With r²SCAN, we obtain for a Σ13(510) grain boundary in Mo with S in hole 1 and O for its tight atom a segregation energy per defect of -2.23 eV, an excess volume of 1.05 Å and a specific resistance of 1.516 fΩ m².

With r²SCAN (VASP, on a learned potential's structure, mesh: 2, spin orbit: False), we obtain for Ge migration along Si¹⁺–Se_O–Si⁴⁺ at the Si(110)/SiO2 interface under +4.0% strain (model A, across site 28, ∠Si–O–Si = 150°) an energy change in the hop of -0.0853 eV and a migration barrier of 0.7 eV.

With PET-MAD (a learned potential), we obtain for oxygen on a monolayer of Pb on Tl on Pb(111) at +3% strain a O adsorption energy at 1/4 ML of -2.54 eV, a O adsorption energy from 1/4 to 1/2 ML of -2.67 eV, a O adsorption energy from 1/2 to 1 ML of -3.01 eV and a upright O vibration at 1/4 ML of 168 cm⁻¹.

Calculations on F3Si-OCF2CF3 (CF3COF elimination) with OrbMol (a learned potential, on PBE0 structures) yield a barrier of 1.434 eV and a reaction energy of -0.103 eV.

With HSE06 (CP2K, on relaxed structures), we obtain for boron diffusion via the Si²⁺-N-Ge path with nitrogen replacing oxygen and germanium replacing Si⁴⁺ at the Si(001)/SiO2 interface strained by +7.0% (model B, across site 32, Si-O-Si bond angle of 168°) an energy change in the hop of -0.392 eV and a migration barrier of 2.10 eV.

Calculations on a Σ5 twist (100) grain boundary in Cu with C in hole 1 and C in hole 2 and S for its roomy atom with r²SCAN (our DFT code, relaxing) yield a segregation energy per defect of -0.734 eV, a boundary energy of -0.242 J/m² and an excess volume of 1.02 Å.

With r²SCAN (our DFT code), we obtain for the platinum (111) surface with adsorbed O atoms a O adsorption energy at 1/4 ML of -1.36 eV, a change in work function at 1/4 ML of 0.15 eV and a upright O vibration at 1/4 ML of 464 cm⁻¹.

Calculations on a Σ5(310) grain boundary in Mo with S in hole 1 with LDA (Quantum ESPRESSO, on a learned potential's structure) yield a segregation energy per defect of -2.55 eV.

Calculations on oxygen on a monolayer of Pd on Ru(0001) at +3% strain with r²SCAN (our DFT code) yield a O adsorption energy at 1/4 ML of -1.10 eV, a O adsorption energy from 1/4 to 1/2 ML of -0.338 eV, a O adsorption energy from 1/2 to 1 ML of 0.857 eV, a change in work function at 1/4 ML of 0.77 eV and a upright O vibration at 1/4 ML of 434 cm⁻¹.

With a tunnelling model on r²SCAN (VASP, relaxed), we obtain for the As-on-Ge defect in atomic layer 3 (site 3, next to 3 Ge and 1 Si atoms) of the Si0.5Ge0.5/amorphous Ti0.33(Si,Ge)0.67 junction, sample 3 a log10 of the contact resistivity in Ω cm² of -9.54.

With r²SCAN (VASP, relaxed), we obtain for the O–Si⁴⁺–O hop of C around site 79 (∠Si–O–Si = 137° and 138°) in model A of a-SiO2 an energy change in the hop of -0.00846 eV and a migration barrier of 2.83 eV.

Calculations on C substituting for Si on the film side of the interface between Si and amorphous Ti0.50Si0.50 (sample 11, site 1, coordinated by 6 Ti and 2 Si) with a tunnelling model on HSE06 with spin–orbit coupling yield a log10 of the contact resistivity in Ω cm² of -9.07.